DFT (r2SCAN) gives LiGaSiO4 in R3 a static relative permittivity of 5.7.
Measurements on CdF2 (Fm-3m) find a static permittivity of 8.33 (fluorite, 298 K). DFT (r2SCAN) predicts that fluorite CdF2 in Fm-3m has a static relative permittivity of 7.9.
DFT (r2SCAN) gives Sr₂Sb₂O₇ weberite a static relative permittivity of 13.4.
r²SCAN+U+rVV10 and HSE06 predicts that TiBr2 in P-3m1 has a static relative permittivity of 4.9.
DFT (r2SCAN) gives β-Dy₂B₄O₉ a static relative permittivity of 11.1.
r²SCAN and HSE06 predicts that HgCuBa₂O₄ in P4/mmm, tetragonal has a static relative permittivity of 10.9.
r²SCAN+U and HSE06 predicts that MgMn2F6 in P42/mnm has a static relative permittivity of 6.5.
DFT (r2SCAN) predicts that BeS in R3m, rhombohedral has a static relative permittivity of 7.1.
r²SCAN and HSE06 predicts that NaNd2OsO6 in P21/c has a static relative permittivity of 16.1.
DFT (r2SCAN) predicts that Sn₃Ca₂O₈ in C2/m, monoclinic has a static relative permittivity of 9.0.
DFT (r2SCAN) predicts that V₂SrO₆ in C2/c, monoclinic has a static relative permittivity of 7.1.
r²SCAN and r²SCAN+rVV10 predicts that InSe₂ in C2/m, monoclinic has a static relative permittivity of 14.2.
DFT (r2SCAN) predicts that Ba₂Sc₂B₄O₁₁ in C2/c, monoclinic has a static relative permittivity of 12.0.
r²SCAN and HSE06 predicts that CuMgP2O7 in P-1 has a static relative permittivity of 7.4.
r²SCAN and r²SCAN+rVV10 predicts that BiScS3 in P21/m has a static relative permittivity of 28.5.
r²SCAN and HSE06 predicts that MgAgF₆ in P1̄, triclinic has a static relative permittivity of 6.3.